Calculated properties

compound  space group  system  theory  remark  result
atomic F adsorbed on Si-terminated PtSi(011) (axes b < a < c) precovered with 5.7 F per nm²  -  1.58 nm² cell  rev-vdW-DF2  the surface itself rearranges; the layer rearranges into a lower form than its reference  minimum bond length from adsorbed-species fluorine to surface silicon 1.59 angstrom
reaction Ni(acac)* → Ni* + acac* on Ni/Si-terminated NiSi(111)  -  acac: acetylacetonate  harmonic transition-state theory on r²SCAN+rVV10//rev-vdW-DF2  the same calculation in rev-vdW-DF2 missed its lab check on barriers; no saddle was found on the path  log10 k_fwd (s⁻¹) at 200 °C 11.5; log10 k_fwd (s⁻¹) at 300 °C 11.9; log10 k_fwd (s⁻¹) at 400 °C 12.2; log10(k_rev/s⁻¹) at 300 °C, per site at unit coverages 9.1
gaseous SnMeI3  -  name: triiodo(methyl)tin  G0W0@ωB97X-D3(BJ)//ωB97X-D3(BJ)  -  binding energy of occupied level 1 counted down from the HOMO, degenerate levels counted once 9.8 eV
In in place of one Mo atom 4.6 Å below the Si-terminated hexagonal MoSi2(10-11) surface  -  -  BEEF-vdW on rescaled rev-vdW-DF2 geometries  the same calculation in rev-vdW-DF2 missed its lab check on pure metals  ΔE for host + InH3(g) → host with In in place of one Mo + 3/2 H2(g) + Mo(s) 2.82 eV
Cr segregant at the Ti-terminated Mo(110)/TiN(111) coincidence interface  -  areal solute density 1/0.98 nm⁻², commensurate 14:13 surface cells, θ = 0.8°, ε(TiN) = 0.2%, -2.7%  RPBE  the same calculation in r2SCAN missed its lab check; an idealized interface, with no sites tried inside the TiN  solute-induced change in the work of separation per solute atom in the Rice-Wang model, solute on the Mo side after fracture (negative = embrittling) -0.05 eV
Al2O3/Al0.25Ga0.75N(0001)  -  Ga atom (bonded to 1 O at 1.88 Å, 2 N at 1.91 Å and 1 F at 1.92 Å; bonded to the added F; 0.8 Å into the Al0.25Ga0.75N from the interface at the Ga face (0001) of Al0.25Ga0.75N) at an N vacancy with added F (charge 0; 0.6 Å into the Al0.25Ga0.75N from the interface at the Ga face (0001) of Al0.25Ga0.75N) in a stack  PBEsol ΔSCF on HSE06 geometries  atoms' shifts narrowly missed their lab check; one small model of the interface; the glass has partly ordered  XPS binding-energy shift of Ga 2p from the same atom's defect-free value 0.53 eV; contribution of initial-state effects to the gallium 2p XPS shift compared with the same atom without the defect 0.48 eV; Ga 2p ΔBE, final-state part (with defect minus without, same atom) 0.05 eV
fluorine-terminated m-HfO2(-111) with a F surface density of 18.3 nm⁻²  -  reaction Hf* + F* + H(Me2amd)(g) → Hf(Me2amd)* + HF(g) (Me2amd = N,N'-dimethylacetamidinate) at a top Hf atom (originally bonded to 6 F; already out on the surface, 6.3 Å from its lattice site), rebuilt surface structure, A_cell = 1.31 nm²  rev-vdW-DF2//r²SCAN+rVV10  not checked against measurements; the surface has many rebuilt forms, and lower ones may exist; the surface is metastable, as it has a lower form  reaction energy of the ligand uptake step 0.18 eV
amorphous In-Ga-Zn oxide (In:Ga:Zn = 1:2:1)  -  O atom (neighbours Ga at 1.84 Å (which has 4 O), Zn at 1.88 Å (4 O), Zn at 1.94 Å (3 O); 2.67 Å from the defect) at an O vacancy holding one H (charge -1; as H on metal; the missing O was bonded to 2 In and 1 Ga; nearest metals Zn at 1.6 Å, Ga at 1.7 Å, In at 2.3 Å, In at 2.5 Å and In at 3.7 Å)  HSE06 on r²SCAN geometries  such values missed their lab check; a learned potential made the glass; metals trap two of the electrons, and in HSE06 such forms are almost never as stable as charge +1  ¹⁷O C_Q -5.10 MHz; EFG asymmetry parameter η 0.87
tetragonal (P42/nmc) phase of Hf0.25Zr0.75O2 doped with Ca on 6.25% of cation sites, with 3.12% of the O sites vacant for charge compensation  -  unstressed, disorder represented by a single Zr23Hf7Ca2O62 quasirandom cell  r²SCAN+rVV10  not checked against measurements; the tetragonal cell is distorted, and is tetragonal only on average  short lattice constant of the pseudocubic cell 5.111 angstrom; length of the middle pseudocubic axis 5.114 angstrom; longest cell edge in the pseudocubic setting 5.159 angstrom
bilayer of GaSe-type GaInS2 (S-Ga-In-S from the bottom) on ZrS2 sliding from AbC AccA to AbC BaaB stacking  -  site order bottom to top, uppercase = anion, coherently strained layers  HSE06-D3(BJ) on r²SCAN+rVV10 geometries  not checked against measurements  change in the electrostatic potential step (top vacuum minus bottom vacuum) -19.0 mV; switchable out-of-plane polarization P_2D (half the absolute change in dipole per area) 0.084 pC/m
Ni_3 cluster on TiN(111) with F at 100% of the next-layer N sites  -  unreacted with the surface  RPBE  the same calculation in r2SCAN+rVV10 missed its lab check; rests on an intact structure that is metastable against reacting with the surface; an idealized termination  energy change on going from the flat-lying to the heaped or upright form -0.28 eV
C  Fd-3m  O on C's site next to Sn on C's site, charge +1, spin 1/2, about Cs symmetry, nucleus: C with 4 C at 1.53 to 1.54 Å, 3.7 Å from the atom with the most spin, mean of 2 alike  PBEsol on HSE06 geometries  -  isotropic HFCC for ¹³C 11.0 MHz; ¹³C anisotropic hyperfine parameter b (A∥ = a + 2b) 1.57 MHz; Voronoi atomic spin population ρ 0.011 electrons
the gas-phase dissociation GaH2(hmds)⁺ → GaH2 + hmds⁺ (rearranged)  -  hmds: bis(trimethylsilyl)amido  ωB97M-V//ωB97X-D3(BJ)  not checked against measurements  dissociation energy at 0 K 1.68 eV
Si–H bond-breaking reaction of SiH(OH)2-H with HF in water  -  3 added explicit waters, c(etchant) = 1 mol/L, along the associative path  LC-ωPBE-D3(BJ)/SMD//B3LYP-D4  this method missed its lab check  G_rel of the reactant complex (RC) at 25 °C, with the infinitely separated reactants set to zero 19.4 kJ mol⁻¹; Gibbs activation energy ΔG‡ of TS1 measured from the separate reactants (2 H transfers with formation of the Si-F bond, 25 °C) 51.4 kJ mol⁻¹; Gibbs free energy of the intermediate (adduct) relative to the separated reactants at 25 °C 44.6 kJ mol⁻¹; Gibbs free energy ΔG at 25 °C of the second transition state, in which the Si–H bond breaks and hydrogen is transferred, referenced to infinitely separated reactants 70.3 kJ mol⁻¹; relative Gibbs energy of the post-reaction complex (25 °C, separated reactants as zero) -87.6 kJ mol⁻¹
zirconium silicate  No. 141  La substitutional on Zr, charge +1, spin 1, about C1 symmetry, nucleus: La with 8 O at 2.30 to 2.60 Å, part of the defect, 4.86 Å from the atom with the most spin  HSE06  the defect's images may have set the spin's place; the isotropic part lacks core polarization  isotropic HFCC for lanthanum-139 -3.10 MHz; b(¹³⁹La) (A∥ = a_iso + 2b) 8.67 MHz
wurtzite aluminum nitride  No. 186  C substitutional on N adjacent to a Ga substitutional on Al, charge 0, spin 1/2, about C1 symmetry, nucleus: Al with 3 N at 1.87 to 1.92 Å and 1 C at 1.95 Å, 1.95 Å from the atom with the most spin  PBEsol on HSE06 geometries  -  e²qQ/h of ²⁷Al 4.37 MHz; Voronoi atomic spin population ρ 0.025 electrons
MoO2Br2* → MoOBr2* + O* on Mo(321) already carrying 16.2 × 10¹⁴ B adatoms/cm²  -  A = 1.11 nm²  RPBE//rev-vdW-DF2  it may split as it lands; the barrier may be too high, as the path starts above the reactants' lowest state; the surface itself rearranges; the layer rearranges into a higher form than its reference, and a lower one may exist; the search may have missed a lower arrangement of the layer; a lower path, on which other bonds change too, may exist; further bonds break past the saddle  barrier height from the adsorbed reactant to the transition state 1.42 eV
tantalum nitride  No. 187  free-standing (0001) nanofilm (thickness 1.3 nm), thickness 9 atomic layers, two Ta-terminated surfaces, plus an ordered top-side O adlayer, areal density 6.7 at./nm²  RPBE on rescaled r²SCAN geometries  not checked against measurements  oxygen adsorption energy ΔE_ads per adatom (referenced to ½ O2, negative if favorable, without zero-point correction) -5.05 eV
the reaction SiHF2* → SiF2* + H* on Pt(111)  -  -  harmonic transition-state theory on rev-vdW-DF2  this method missed its lab check on barriers; the saddle is mainly another motion than the bond's breaking  log10 k_fwd (s⁻¹) at 200 °C 11.8; log10 k_fwd (s⁻¹) at 300 °C 11.9; log10 k_fwd (s⁻¹) at 400 °C 11.9; log10(k_rev/s⁻¹) at 300 °C, per site at unit coverages 2.4
polar orthorhombic (Pca21) Hf0.5Zr0.5O2 with Sr on 3.12% of the cation sites and compensating vacancies on 1.56% of the O sites  -  polar-phase (001) in-plane lattice, ε_∥ = +3%, this phase in its lowest-energy epitaxial orientation, single quasirandom Zr16Hf15SrO63 supercell  LDA  not checked against measurements  relative energy (polar Pca2_1 film = 0) -24.5 meV per formula unit
amorphous In-Ga oxide (In:Ga = 1:1)  -  Ga atom (bonded to 4 O at 1.83 to 1.91 Å), defect-free, quenched sample 5  r²SCAN with semicore states  such values missed their lab check; a learned potential made the glass  ⁷¹Ga QCC (C_Q) 16.9 MHz
vanadium aluminum carbide  No. 194  Ti diffusion via vacancies, substitutional on the Al site, paired with V_Al  PBEsol on r²SCAN geometries  the same calculation in r2SCAN missed its lab check; diffusion in real samples may be far faster  Q with thermal equilibrium vacancies (relative to bulk Al) 3.97 eV
Y solute at the (10-11)[1-210] symmetrical tilt grain boundary in hcp Ru  -  Ru substitutional site, 2.3 Å off the boundary plane, 1 solute/0.66 nm²  r²SCAN  this method missed its lab check  segregation energy from substitutional solution in bulk ruthenium (negative when the solute is bound) -0.44 eV
reaction Rh(CH2CHCHCH2)(Cp)* → Rh(Cp)* + CH2CHCHCH2* on Rh(111) precovered with 1.9 (Cp) per nm²  -  A = 1.57 nm²  r²SCAN+rVV10//rev-vdW-DF2  the same calculation in rev-vdW-DF2 missed its lab check on clean surfaces' barriers; the barrier may be too high, as the path starts above the reactants' lowest state; DFT didn't follow the whole path; the slab's lower magnetic state isn't used  transition-state energy relative to the gas-phase reactant -0.80 eV